At the DFT-PBEsol level, PtAu [R-3m] shows a C13 of 176.3 GPa, a C33 of 311.4 GPa, a C44 of 32.90 GPa, a Poisson's ratio (Voigt–Reuss–Hill average) of 0.392, a polycrystalline longitudinal sound velocity of 3.838 km/s and a polycrystalline transverse sound velocity of 1.621 km/s.
According to DFT-PBEsol, Li2CuI3 [P-3m1] has a C13 of 18.27 GPa, a C33 of 50.76 GPa and a C44 of 14.86 GPa.
At the MS2 level, CsLi3S2 [P-3m1] shows a C13 of 5.97 GPa, a C33 of 9.23 GPa, a C44 of 5.39 GPa, a Poisson's ratio (Voigt–Reuss–Hill average) of 0.291, a polycrystalline longitudinal sound velocity of 2.719 km/s and a polycrystalline transverse sound velocity of 1.476 km/s.
At the DFT-PBEsol level, niobium diphosphide [I4/mmm] shows a C13 of 77.43 GPa, a C33 of 468.7 GPa, a C44 of 79.23 GPa, a Poisson's ratio (Voigt–Reuss–Hill average) of 0.233, a polycrystalline longitudinal sound velocity of 7.460 km/s and a polycrystalline transverse sound velocity of 4.402 km/s.
According to DFT-PBEsol, Y2ScAlO6 [P-6m2] has a C13 of 127.1 GPa, a C33 of 252.2 GPa and a C44 of 100.5 GPa.
At the vdW-DF-C09 level, ScIn2AlO6 [R3] shows a C13 of 111.2 GPa, a C33 of 234.3 GPa, a C44 of 71.67 GPa, a Poisson's ratio (Voigt–Reuss–Hill average) of 0.316, a polycrystalline longitudinal sound velocity of 6.935 km/s and a polycrystalline transverse sound velocity of 3.598 km/s.
According to GFN1-xTB (tight binding), Mo4S3Se4Te [P3m1] (remark: doubtful: it relaxed to a cell whose proportions differ from the given one's by over 8%) has a C13 of 14.03 GPa, a C33 of 93.46 GPa and a C44 of 7.81 GPa.
At the DFT-PBEsol level, GaScO3 [R-3c] shows a C13 of 93.86 GPa, a C33 of 179.4 GPa, a C44 of 66.51 GPa, a Poisson's ratio (Voigt–Reuss–Hill average) of 0.304, a polycrystalline longitudinal sound velocity of 7.296 km/s and a polycrystalline transverse sound velocity of 3.872 km/s.